Calculated properties

CuSnO2 in Imma, No. 74, on the lattice of CdSnO2 by LDA -> net magnetic moment μ 0.00 Bohr magnetons per atom
Co2Cu3 in R-3m, No. 166, +1.5% biaxial strain in the (0001) plane by LDA -> net magnetic moment μ 0.58 Bohr magnetons per atom
Mn3GaN in P4/mmm, -3% biaxial strain in the (001) plane by PBEsol (remark: not the ground state) -> net magnetic moment μ 0.00 Bohr magnetons per atom
VPtSi in F-43m by PBE -> net magnetic moment μ 0.33 Bohr magnetons per atom
Na2Li4Cr2O7 in C2, No. 5 by r2SCAN -> net magnetic moment μ 0.27 Bohr magnetons per atom
Mn2FePd9 in P4/mmm, No. 123 by PBEsol -> net magnetic moment μ 1.12 Bohr magnetons per atom
WMo2ReS8 in P3m1, No. 156, +0.75% biaxial strain in the (0001) plane by PBE+D3(BJ) -> net magnetic moment μ 0.03 Bohr magnetons per atom
MgNd in P4/mmm, No. 123, +1% biaxial strain in the (001) plane by PBEsol -> net magnetic moment μ 0.00 Bohr magnetons per atom
TiCl3, sheet by HSE06 -> net magnetic moment μ 0.25 Bohr magnetons per atom
MoCo2Si in Fm-3m, No. 225, on the lattice of CrCo2Si by WC -> net magnetic moment μ 0.35 Bohr magnetons per atom
chromium diselenide (CrSe2), freestanding sheet by PBE -> net magnetic moment μ 0.71 Bohr magnetons per atom
TiV2NbO8 in C2/m, No. 12 by PBEsol -> net magnetic moment μ 0.25 Bohr magnetons per atom
Pb5HfCr4O15 in Cmm2, No. 35 by r2SCAN -> net magnetic moment μ 0.00 Bohr magnetons per atom
RuCoPtNi in Pmmm, No. 47 by LAK (remark: not the ground state) -> net magnetic moment μ 1.35 Bohr magnetons per atom
Mg3Eu2Sb4 in Cmce, No. 64 by PBE+U -> net magnetic moment μ 1.54 Bohr magnetons per atom
Cd3Mn3B4O12 in R3, No. 146 by PBE+U -> net magnetic moment μ 0.23 Bohr magnetons per atom